{"compound": "rhodium silicide (RhSi)", "space_group": "No. 62", "system": "cobalt diffusion by exchange with a vacancy, at a Rh lattice site with a paired Rh vacancy, cell axes ordered b < a < c", "method": "PBEsol on r²SCAN geometries", "magnetic moment of Co (in the lowest state) [μB]": 0.23}
{"compound": "Cu", "space_group": "Fm-3m", "system": "solute Co on the (111) surface, unreconstructed, with the B step (close-packed, with a triangular microfacet), on the vicinal (332) surface with terraces 11.7 Å wide, one Co per 7.6 Å of step, with Co as an adatom on the terrace, in an fcc hollow", "method": "PBEsol", "magnetic moment of Co [μB]": 2.0}
{"compound": "Ir", "space_group": "Fm-3m", "system": "solute Co on the (111) surface, unreconstructed, with the B step (close-packed, with a triangular microfacet), on the vicinal (332) surface with terraces 12.5 Å wide, one Co per 8.1 Å of step, with Co as an adatom on the terrace, in an hcp hollow", "method": "PBEsol", "magnetic moment of Co [μB]": 1.8}